Calculated properties

compound & symmetry & case & functional & remark & result \\
\hline
wurtzite GaN & P6$_3$mc, hexagonal & P-Ga pair (P$_\text{N}$–Ga$_\text{i}$) & HSE06 hybrid DFT & shallow levels aren't counted & maximum stable charge 3 e; minimum stable charge 1 e \\
monoclinic HfO2 & P21/c & La on Hf's site next to La on Hf's site & HSE06 hybrid DFT & the host may rearrange around La_Hf–La_Hf(+1); a lower state of La_Hf–La_Hf(+1) may be missing; shallow levels aren't counted & maximum stable charge 1 e \\
3C-SiC & F-43m & P on Si's site next to interstitial H & HSE06 hybrid DFT & shallow levels aren't counted & maximum stable charge 2 e; minimum stable charge 0 e \\
diamond cubic Si & - & As-Cl pair (As$_\text{Si}$–Cl$_\text{i}$) & HSE06 hybrid DFT & shallow levels aren't counted & maximum stable charge 2 e; minimum stable charge 0 e \\
monoclinic Ga$_2$O$_3$ & - & C-Hf pair (CO–HfGa) & HSE06 hybrid DFT & C_O–Hf_Ga(+5) may not be converged; the host may rearrange around C_O–Hf_Ga(+5); shallow levels aren't counted & maximum stable charge 5 e \\